Computed values

Formula	System	Method	Remark	Thermochemical threshold energy at 0 K [eV]
gas-phase dipolar dissociation e⁻ + AlF → Al⁺ + F⁻ + e⁻	-	r²SCAN-D4//ωB97X-D3(BJ)	not checked against measurements	9.70
gas-phase dissociative ionization e⁻ + Mo(NtBu)(NH2) → Mo(NH2)⁺ + NtBu + 2 e⁻	-	PBE0-D3(BJ)//ωB97X-D3(BJ)	not checked against measurements	11.28
ionizing electron–molecule collision e + Se(SH) → SH + Se⁺ + 2e in the gas phase	-	r²SCAN-D4//ωB97X-D3(BJ)	not checked against measurements	12.64
electron-induced heterolytic cleavage CF3SO3H → CF3SO3⁺ + H⁻ with isomerization of the cation in the gas phase	parent molecule: trifluoromethanesulfonic acid	B2GP-PLYP-D3(BJ)//ωB97X-D3(BJ)	not checked against measurements	12.53
electron-attachment-induced AsH3 loss from gas-phase GaH(AsH3) giving GaH⁻	-	ωB97M-V//ωB97X-D3(BJ)	not checked against measurements	0.10
dissociative electron attachment to gas-phase ZrHCl2 yielding H⁻ and ZrCl2	-	ωB97M-V//ωB97X-D3(BJ)	not checked against measurements	2.36
dissociative (e,2e) reaction of gas-phase CoCl2(OH2) leading to neutral CoCl(OH2) and the Cl⁺ ion	-	r²SCAN-D4//ωB97X-D3(BJ)	not checked against measurements	16.81
gas-phase dissociative electron attachment e⁻ + AlMeI → AlI + CH3⁻	-	B2GP-PLYP-D3(BJ)//ωB97X-D3(BJ)	not checked against measurements	1.53
SiFCl2⁻ + F dissociation channel of electron attachment to an isolated SiF2Cl2 molecule	-	CCSD(T)//ωB97X-D3(BJ)	not checked against measurements	4.04
gas-phase dissociative electron attachment e⁻ + AlEt2Cl → AlEtCl + C2H5⁻	-	B2GP-PLYP-D3(BJ)//ωB97X-D3(BJ)	not checked against measurements	3.53
dissociative electron attachment to gas-phase TiHCl2 yielding Cl⁻ and TiHCl	-	PBE0-D3(BJ)//ωB97X-D3(BJ)	not checked against measurements	1.10
gas-phase electron-impact dissociative ionization e + AsH(SiH3) → AsH⁺ + SiH3 + 2e	-	ωB97M-V//ωB97X-D3(BJ)	not checked against measurements	12.05
AsF2⁻ + H dissociation channel of electron attachment to an isolated AsHF2 molecule	-	PBE0-D3(BJ)//ωB97X-D3(BJ)	not checked against measurements	1.67
gas-phase dissociative electron attachment e⁻ + GaBr3(NHMe2) → GaBr2(NHMe2)⁻ + Br	-	r²SCAN-D4//ωB97X-D3(BJ)	not checked against measurements	1.56
the gas-phase dissociative ionization e⁻ + BeH2 → BeH + H⁺ + 2 e⁻	-	r²SCAN-D4//ωB97X-D3(BJ)	not checked against measurements	17.37
gas-phase electron-impact dissociative ionization e + IrCl2(NH2) → IrCl2⁺ + NH2 + 2e	-	ωB97M-V//ωB97X-D3(BJ)	not checked against measurements	12.61
gas-phase dissociative ionization e⁻ + Nb(O)Me2 → Nb(O)Me + CH3⁺ + 2 e⁻	-	B2GP-PLYP-D3(BJ)//ωB97X-D3(BJ)	not checked against measurements	12.74
gas-phase dissociative electron attachment e⁻ + NiH(acac) → NiH + acac⁻	acac: acetylacetonato	r²SCAN-D4//ωB97X-D3(BJ)	not checked against measurements	1.14
gas-phase dissociative ionization e⁻ + BH(NEt2) → B(NEt2) + H⁺ + 2 e⁻	-	ωB97M-V//ωB97X-D3(BJ)	not checked against measurements	16.30
the gas-phase dissociative electron attachment e⁻ + SiClBrI2 → SiClBrI + I⁻	-	r²SCAN-D4//ωB97X-D3(BJ)	not checked against measurements	-0.20
the gas-phase dissociative ionization e⁻ + ZnMe(OiPr) → ZnMe + OiPr⁺ (rearranged) + 2 e⁻	-	CCSD(T)//ωB97X-D3(BJ)	not checked against measurements	9.72
gas-phase dissociative electron attachment e⁻ + GaMe2(CF3) → GaMe(CF3) + CH3⁻	-	CCSD(T)//ωB97X-D3(BJ)	not checked against measurements	3.26
O⁻ formation from gaseous NbO(OH)2 by electron-induced ion-pair dissociation, leaving Nb(OH)2⁺	-	B2GP-PLYP-D3(BJ)//ωB97X-D3(BJ)	not checked against measurements	13.09
gas-phase ion-pair formation e⁻ + RhCp(CNMe) → Rh(CNMe)⁺ + Cp⁻ + e⁻	CNMe: methyl isocyanide	r²SCAN-D4//ωB97X-D3(BJ)	not checked against measurements; a ground state's spin is unsure	8.04
gas-phase dissociative electron attachment e⁻ + B(SiMe3)Cl2 → B(SiMe3)Cl + Cl⁻	-	CCSD(T)//ωB97X-D3(BJ)	not checked against measurements	1.55
reaction MgBr(NH2)(g) + e⁻ → MgBr(g) + NH2⁻(g)	-	PBE0-D3(BJ)//ωB97X-D3(BJ)	not checked against measurements	2.78
the gas-phase ion-pair formation e⁻ + GaCl2(OMe) → GaCl2⁻ + OCH3⁺ (rearranged) + e⁻	-	B2GP-PLYP-D3(BJ)//ωB97X-D3(BJ)	not checked against measurements	7.85
gas-phase dissociative ionization e⁻ + ZrF4(NMe3) → ZrF3(NMe3) + F⁺ + 2 e⁻	-	PBE0-D3(BJ)//ωB97X-D3(BJ)	not checked against measurements	24.04
gas-phase electron-impact dissociative ionization e + GeH2(NH2)2 → GeH2(NH2)⁺ + NH2 + 2e	-	B2GP-PLYP-D3(BJ)//ωB97X-D3(BJ)	not checked against measurements	10.36
dissociative electron attachment to gas-phase NH2OH yielding H⁻ and HONH	parent molecule: hydroxylamine	r²SCAN-D4//ωB97X-D3(BJ)	not checked against measurements	2.67
LaCl2(PH3)⁺ formation from gas-phase LaCl3(PH3) (e⁻ + LaCl3(PH3) → LaCl2(PH3)⁺ + Cl + 2e⁻)	-	r²SCAN-D4//ωB97X-D3(BJ)	not checked against measurements	10.73
F⁻ formation from gaseous ReF3 by electron-induced ion-pair dissociation, leaving ReF2⁺	-	ωB97M-V//ωB97X-D3(BJ)	not checked against measurements	10.57